With PBEsol, we obtain for spinel ZnSc$_{2}$O$_{4}$ (+1% biaxial strain in the (001) plane) a strain energy of 1.719 meV per atom and an average in-plane stress (tensile positive) of 2.349 GPa.